Simulation summary

Task: estimate the PBEsol (partly with r2SCAN force constants) + T-matrix and Boltzmann transport result for the nickel interstitial in α-gallium sesquioxide in R-3c, no. 167 (charge +2, 2 unpaired electrons, no free-carrier scattering, 1e20 defects/cm³) (remark: the same calculation in r2SCAN missed its lab check on dopants that give free carriers; the defect's scattering is probably a little low; leaves out scattering by the defect's spin or reorientation).
Answer: mean phonon-defect scattering rate at 1.5 THz (force-constant perturbation only) 5.4 ns⁻¹, mean phonon-defect scattering rate at 2 THz (force-constant perturbation only) 19 ns⁻¹, mean phonon-defect scattering rate at 3 THz (force-constant perturbation only) 130 ns⁻¹, mean phonon-defect scattering rate at 4 THz (force-constant perturbation only) 130 ns⁻¹, mean phonon-defect scattering rate at 6 THz (force-constant perturbation only) 110 ns⁻¹ and mean phonon-defect scattering rate at 8 THz (force-constant perturbation only) 180 ns⁻¹

Task: estimate the PBEsol (partly with r2SCAN force constants) + T-matrix and Boltzmann transport result for Na on In's site in ZnInGaO4 in R3m (ordered model, neutral, 1e20 defects/cm³) (remark: the same calculation in r2SCAN missed its lab check; the real, disordered material conducts heat much less well).
Answer: mean phonon-defect scattering rate at 0.5 THz (force-constant perturbation only) 0.19 ns⁻¹, mean phonon-defect scattering rate at 1 THz (force-constant perturbation only) 3.9 ns⁻¹, mean phonon-defect scattering rate at 1.5 THz (force-constant perturbation only) 30 ns⁻¹, mean phonon-defect scattering rate at 2 THz (force-constant perturbation only) 97 ns⁻¹, mean phonon-defect scattering rate at 3 THz (force-constant perturbation only) 120 ns⁻¹ and mean phonon-defect scattering rate at 4 THz (force-constant perturbation only) 100 ns⁻¹

Task: estimate the PBEsol (partly with r2SCAN force constants) + T-matrix and Boltzmann transport result for a substitutional fluorine impurity at the selenium site in zinc monoselenide (charge +1, F relaxed off the site, no free-carrier scattering, 1e20 defects/cm³) (remark: the same calculation in r2SCAN missed its lab check on dopants that give free carriers; the defect's scattering is probably a little low; rough, as a distortion around the defect is nearly unstable).
Answer: mean phonon-defect scattering rate at 0.5 THz (force-constant perturbation only) 0.78 ns⁻¹, mean phonon-defect scattering rate at 1 THz (force-constant perturbation only) 91 ns⁻¹, mean phonon-defect scattering rate at 1.5 THz (force-constant perturbation only) 65 ns⁻¹, mean phonon-defect scattering rate at 2 THz (force-constant perturbation only) 54 ns⁻¹ and mean phonon-defect scattering rate at 3 THz (force-constant perturbation only) 44 ns⁻¹

Task: estimate the r2SCAN + T-matrix and Boltzmann transport result for substitutional titanium in cubic diamond (carbon) (charge -1, 1 unpaired electron, no free-carrier scattering, 1e20 defects/cm³) (remark: this method missed its lab check on dopants that give free carriers; leaves out scattering by the defect's spin or reorientation; rough, as its electronic state depends on the k-points).
Answer: mean phonon-defect scattering rate at 4 THz (force-constant perturbation only) 2.0 ns⁻¹, mean phonon-defect scattering rate at 6 THz (force-constant perturbation only) 17 ns⁻¹, mean phonon-defect scattering rate at 8 THz (force-constant perturbation only) 360 ns⁻¹, mean phonon-defect scattering rate at 12 THz (force-constant perturbation only) 160 ns⁻¹, mean phonon-defect scattering rate at 16 THz (force-constant perturbation only) 210 ns⁻¹ and mean phonon-defect scattering rate at 24 THz (force-constant perturbation only) 120 ns⁻¹

Q: What does PBEsol (partly with r2SCAN force constants) + T-matrix and Boltzmann transport give for a substitutional phosphorus impurity at the beryllium site in wurtzite beryllium monoxide in P6_3mc, no. 186 (charge +1, no free-carrier scattering, 1e20 defects/cm³) (remark: the same calculation in r2SCAN missed its lab check on dopants that give free carriers; the defect's scattering is probably a little low; from a small supercell, whose images affect the defect strongly; rough, as an atom is too loosely held to be harmonic)?
A: The mean phonon-defect scattering rate at 3 THz (force-constant perturbation only) is 160 ns⁻¹, the mean phonon-defect scattering rate at 4 THz (force-constant perturbation only) is 80 ns⁻¹, the mean phonon-defect scattering rate at 6 THz (force-constant perturbation only) is 64 ns⁻¹, the mean phonon-defect scattering rate at 8 THz (force-constant perturbation only) is 97 ns⁻¹, the mean phonon-defect scattering rate at 12 THz (force-constant perturbation only) is 130 ns⁻¹ and the mean phonon-defect scattering rate at 16 THz (force-constant perturbation only) is 170 ns⁻¹.

Q: What does PBEsol (partly with r2SCAN force constants) + T-matrix and Boltzmann transport give for the cobalt interstitial in 4H-carborundum (4H polytype, charge +1, 2 unpaired electrons, no free-carrier scattering, 1e20 defects/cm³) (remark: the same calculation in r2SCAN missed its lab check on dopants that give free carriers; the defect's scattering is probably a little low; leaves out scattering by the defect's spin or reorientation)?
A: The mean phonon-defect scattering rate at 2 THz (force-constant perturbation only) is 0.031 ns⁻¹, the mean phonon-defect scattering rate at 3 THz (force-constant perturbation only) is 0.17 ns⁻¹, the mean phonon-defect scattering rate at 4 THz (force-constant perturbation only) is 0.59 ns⁻¹, the mean phonon-defect scattering rate at 6 THz (force-constant perturbation only) is 5.7 ns⁻¹, the mean phonon-defect scattering rate at 8 THz (force-constant perturbation only) is 57 ns⁻¹ and the mean phonon-defect scattering rate at 12 THz (force-constant perturbation only) is 78 ns⁻¹.